Computed values

## ZnN [F4̄3m], lattice fixed to that of CoN
HSE06 results
density of states within about 0.2 eV of the Fermi energy: 0.497 states/eV per atom
avg. Fermi velocity v_F: 6.597 10⁵ m/s

## B4N2AsP [Pm]
HSE06 results
v_t (polycrystal): 6.881 km/s
Debye temperature from elastic constants: 1085 K

## SnZr₂S₃Se₃ [P3m1]
HSE06+D3(BJ) results
calculated energy gap: 1.05 eV

## MgYRhCu [F-43m]
HSE06 results
density of states within about 0.2 eV of the Fermi energy: 0.490 states/eV per atom
avg. Fermi velocity v_F: 6.568 10⁵ m/s

## Ca₂AgSi [Fm3̄m]
LDA results
density of states within about 0.2 eV of the Fermi energy: 0.430 states/eV per atom
avg. Fermi velocity v_F: 5.343 10⁵ m/s

## Li₂GeSe₂Te [Imm2], +1.5% (001) biaxial strain
GGA-PBEsol results
V/N: 25.4 Å3/atom

## Hf2Ru [P-3m1]
r²SCAN results
wavenumber of the lowest-lying optical phonon at the Brillouin zone centre (negative if imaginary): 84.22 cm^-1

## Cd₂Zn₃STe₄ [R3m]
r2SCAN+rVV10 results
formation energy from the elements: -0.53 eV per atom

## cubic double perovskite strontium aluminum tantalate
OFR2 results
V/N: 11.8 Å3/atom

## HfTaC₂ [R3̄m]
LDA results
V/N: 11.3 Å3/atom

## ZnHgSSe [Cc]
r2SCANh results
ΔH_mix relative to Hg₂SSe (I4̄2d) and Zn₂SSe (I4̄2d): 4.620 meV atom⁻¹

## CdHgSeTe [Pm]
WC results
V/N: 31.7 Å3/atom